GaAl2N3 (11-20) (P-3m1, no. 164), 5.8 Å thick film by PBEsol+D3 → CBM depth below vacuum 4.42 eV
Ga2AlSb3 (11-20) (P3m1, no. 156), 8.6 Å thick film by HSE06@PBE → CBM depth below vacuum 3.80 eV
Mg2Be4P3N (0 1 0) (Cm, no. 8), 7.0 Å thick film by vdW-DF-cx → CBM depth below vacuum 3.34 eV
WZ GaAs (10-10), 13.7 Å thick film by PBE → CBM depth below vacuum 3.99 eV; vs experimental value: GaAs (F-43m): electron affinity 4.07 eV (300 K)
B-Ta2O5 (C2/c), (001) surface, 5.4 Å film by LDA → CBM depth below vacuum 5.22 eV; vs experimental value: Ta2O5 (phase not stated): electron affinity 3.3 eV
AlBN2 (0 1 0) (Cm, no. 8), 8.2 Å thick film by optB88-vdW → CBM depth below vacuum 3.07 eV
CdSnO3 (C2/m), (001) surface, 14.4 Å film by PBE → CBM depth below vacuum 6.22 eV
Mg2SnO4 (1 0 0) (Pbam, no. 55), 7.8 Å thick film by HSE06 → CBM depth below vacuum 4.46 eV
Sc4InN5 (I4/m), (001) surface, 4.5 Å film by PBEsol → CBM depth below vacuum 2.52 eV
K2PtCl6-type Rb2TiCl6 (1 1 1), 5.9 Å thick film by PBE → CBM depth below vacuum 4.47 eV
ZnO (F-43m), (110) surface, 9.7 Å film by HSE06@PBE → CBM depth below vacuum 4.62 eV; vs experimental value: ZnO (P63mc): electron affinity 4.2 eV
Sb2Te3 (Pnma, no. 62), two-dimensional (2D) nanosheet, thickness of 2 layers by PBEsol+D3(BJ) → CBM depth below vacuum 4.17 eV
In5GaS6, two-dimensional (2D) nanosheet by r²SCAN (remark: doubtful) → CBM depth below vacuum 4.38 eV
monoclinic Ag2CO3 (0 0 1), 4.9 Å thick film by PBE → CBM depth below vacuum 4.32 eV
cubic Mg2Si (1 1 0), 4.5 Å thick film by HSE06 → CBM depth below vacuum 2.95 eV
SrZn2Sb2 (P-3m1), (11-20) surface, 6.8 Å film by PBE → CBM depth below vacuum 3.24 eV
ZrSnS4, (110) thin film, ≈8-Å-thick layer, film plane {100} in the underlying cubic frame, outermost S exchanged for Te by PBEsol → CBM depth below vacuum 5.34 eV
PbSO3 (P21/m), (010) surface, 10.8 Å film by r²SCAN → CBM depth below vacuum 2.85 eV
InGaSe3 (11-20) (R3c, no. 161), 3.4 Å thick film by r²SCAN → CBM depth below vacuum 5.45 eV
Sc2Se2Te (R-3m, no. 166), two-dimensional (2D) nanosheet, layer count 1 by r²SCAN → CBM depth below vacuum 4.62 eV
SnO2, (001) thin film, ca. 8 Å thick by PBE+D3(BJ) → CBM depth below vacuum 5.96 eV
ordered Sn0.8Ge0.2S0.6Te0.4 (0 1 0) (R3m, no. 160), 8.3 Å thick film by LDA → CBM depth below vacuum 4.06 eV
ordered GeS0.5Se0.5 (Pmc2_1, no. 26), two-dimensional (2D) nanosheet, thickness of 3 layers by rev-vdW-DF2 (remark: doubtful) → CBM depth below vacuum 3.69 eV
MgSn5O6 (Pmm2), sheet, 2 layers by rVV10 (remark: doubtful) → CBM depth below vacuum 3.53 eV
chalcopyrite CuGaSe2 (1 1 0) (I-42d, no. 122), 11.9 Å thick film by PBE → CBM depth below vacuum 4.17 eV; vs experimental value: CuGaSe2 (I-42d): electron affinity 4 eV
Cd3SSe2 (0 1 0) (Imm2, no. 44), 12.7 Å thick film by r²SCAN → CBM depth below vacuum 4.36 eV
CdSnSeTe (R3m), (11-20) surface, 4.3 Å film by LDA → CBM depth below vacuum 3.92 eV
P-AuBr, two-dimensional (2D) nanosheet, layer count 1 by PBE+D3(BJ) → CBM depth below vacuum 3.46 eV
ordered Ga0.5Al0.5BN2 (0 1 0) (Cm, no. 8), 5.7 Å thick film by PBEsol → CBM depth below vacuum 2.94 eV
C (R-3), (10-11) surface, 13.4 Å film, hydrogen-capped by PBE → CBM depth below vacuum 0.38 eV
MoAsBr, two-dimensional (2D) nanosheet by PBEsol (remark: doubtful) → CBM depth below vacuum 5.27 eV
ordered InP0.5As0.5 (1 1 0) (I-42d, no. 122), 8.5 Å thick film by PBEsol → CBM depth below vacuum 4.02 eV